Computed values

| Compound | System | Functional | Remark | Result |
|---|---|---|---|---|
| SiO$_2$ (amorphous, 4.1 surface OH per nm²) | Si atom (in Cl4Si2; bonded to 3 Cl and Si) of the adsorbed product of the step O-H* + O-Si(SiCl3)Cl2* → (O)2Si(SiCl3)Cl* + HCl (earlier: Si2Cl6 binds at O-H and loses Cl as HCl; SiCl3 = trichlorosilyl), coverage 0.69 per nm² | HSE06 ΔSCF on r2SCAN+rVV10 geometries | its lab check passed, but had no case like this; one small patch, and a learned potential made the glass; the surface is metastable, as it has a lower form; the product may have lower forms | silicon 2p3/2 ionisation energy referred to the adsorbate-free surface's vacuum level after calibration against a single measured line 108.55 eV; silicon 2p3/2 core-electron binding energy shift (ΔCEBE) from the same level in the substrate -0.36 eV |
| CoSi$_2$(111) without adsorbates, its outer trilayer consisting of one Co plane between two Si planes | surface Si atom (bonded to 3 Co and 2 Si, and to Cl and Ti of the adsorbate; 0.1 Å below the adsorbate-free surface's top heavy atom) beside reacted TiCl4 (split into Cl3Ti (on Co and Si) and Cl (on Co and Si)), coverage 0.91 per nm² | RPBE ΔSCF on r2SCAN+rVV10 geometries | its lab check passed, but had no case like this; other products may be lower | Si 2p3/2 core-level binding energy (CLBE, Fermi-level reference, aligned to one measured peak) 99.63 eV; silicon 2p3/2 core-electron binding energy shift (ΔCEBE) from the same level in the substrate 0.14 eV |
| bare Si(100) slab with p(2×2) dimer buckling | surface Si atom (bonded to 3 Si, and to N of the adsorbate; 0.4 Å below the adsorbate-free surface's top heavy atom; one of 3 alike) beside reacted Sn(NMe2)4 (split into C6H18N3Sn (on Si) and C2H6N (on Si)), coverage 0.85 per nm² | HSE06 ΔSCF on r2SCAN+rVV10 geometries | its lab check passed, but had no case like this; other products may be lower | silicon 2p3/2 ionisation energy referred to the adsorbate-free surface's vacuum level after calibration against a single measured line 104.94 eV; silicon 2p3/2 core-electron binding energy shift (ΔCEBE) from the same level in the substrate 0.65 eV |
| (0001)-oriented α-Al$_2$O$_3$ with its surface hydroxylated to 15.3 bridging OH per nm² | Si atom (in H2ISi; bonded to 2 H and I, and to O of the surface) of the adsorbed product of the step O-H* + SiH2I2 → O-SiH2I* + HI, coverage 0.73 per nm² | r2SCAN ΔSCF on r2SCAN+rVV10 geometries | its lab check passed, but had no case like this; the product may have lower forms | silicon 2p3/2 ionisation energy referred to the adsorbate-free surface's vacuum level after calibration against a single measured line 105.88 eV |